Calculated properties

Q: What does rev-vdW-DF2 give for a (001) slab of RuRh (space group C2/m, No. 12) (16.5 Å film) (remark: doubtful: it includes the strain energy of another functional's geometry)?
A: The surface energy is 2.95 J m⁻².

Q: What does BLYP give for Sb substituting for Ge (site 1 of 5) in Ge5Si2 (space group C2/m) (5% Sb)?
A: The theoretical largest spacing between adjacent energy levels near the Fermi level is 0.402 eV and the theoretical gap between the highest occupied and lowest unoccupied levels is 0.000 eV.